First-principles data

wurtzite CdS (P63mc) with Br on 6.25% of the S sites (1.2×10²¹ cm⁻³), periodic array of neutral dopants, at the undoped r2SCAN+rVV10 lattice, no spin-orbit coupling; LAK on r2SCAN geometries (remark: not checked against measurements); Fermi level above the conduction band edge 1.259 eV
a-InZnO (In:Zn = 1:5), Zn atom (neighbours O at 1.94, 1.97 and 1.97 Å; H at 1.69 Å; nearest metal Zn at 2.90 Å; 1.69 Å from the defect) at two interstitial H from a split H2 (charge 0; as one H on metal and a hydroxyl; the metals nearest to either H are Zn at 1.7 Å, Zn at 1.7 Å, Zn at 2.3 Å, Zn at 2.4 Å and Zn at 2.6 Å); HSE06 on r2SCAN geometries (remark: such values missed their lab check; a learned potential made the glass); quadrupole coupling C_Q of ⁶⁷Zn -11.7 MHz; field-gradient asymmetry η 0.70